trigonal KLaSrF6 (P3) by PBEsol => lowest optical-branch frequency at the BZ center (negative for an imaginary mode) 15.82 cm⁻¹, ⟨ε_∞⟩ 2.506, static refractive index n(0) averaged over directions 1.583, Δn (n_e − n_o) 0.023
tetragonal SrAuIn2Ge (I4mm), +0.5% uniaxial strain along [110] by PBEsol (remark: without LO-TO splitting) => highest-frequency Γ mode without LO–TO splitting 205 cm⁻¹
trigonal CsScMnCl6 (P312) by r²SCAN+rVV10 => calculated VBM–CBM gap 3.0 eV
Ta2Mo3 (R-3m) by PET-OMat-S (machine-learned potential) => bulk modulus K 230 GPa
Mg2Mn2SiGe (Imma) by SevenNet-0 (machine-learned potential) (remark: not the ground state) => transverse elastic wave velocity in the polycrystal 2.016 km/s, Debye temperature from elastic constants 270.6 K
Ba2AlTaO6 (Fm-3m) by PBEsol => static ε_r 23
tetragonal ordered In0.2Ga0.4Al0.4As (I-4m2), +3% uniaxial strain along [110] by HSE06 => average lateral strain -0.907 %
orthorhombic ordered NaBr0.25Cl0.75 (Amm2) by r2SCAN (remark: doubtful: the cell and its end members may not have kept one structure) => alloy formation enthalpy from the P42/mnm parent compounds NaBr and NaCl 2.056 meV atom⁻¹